Simulation summary

Compound, Space group, Theory, Lightness (L*), a* (CIELAB colour), Colour coordinate b*, CIELAB chroma
tetragonal NbV3Mo4, P4/mmm, r²SCAN, 82, -2, 3, 4
orthorhombic NdSb2, Cmce, r2SCAN+rVV10, 71, 3, 1, 3
rhombohedral BaSr2Zn9, R-3m, r²SCAN, 86, 6, 6, 9
orthorhombic Mg2Hf3Zn2, Cmmm, r²SCAN, 84, -2, 1, 2
cubic Cu4Se3, Fd-3m, r²SCAN, 50, -16, -14, 21
cubic PbCrO3, Pm-3m, r2SCAN+U, 46, 0.00, -15, 15
tetragonal Sc4RuCu3, P4/mmm, r²SCAN, 72, -3, 8, 8
tetragonal Rh3PtGa4, I4/mmm, r²SCAN, 73, -2, 0.00, 2
La2IrPt3Si4, P-4m2, r²SCAN, 73, 2, 2, 3
orthorhombic Sc3Hf4Zr, Pmm2, r²SCAN, 78, -1, 0.00, 1
hexagonal Hf4SiN3, P63/mmc, r²SCAN, 86, 0.00, -1, 1
Ba2AuSn2, C2/m, r²SCAN, 73, -3, 4, 5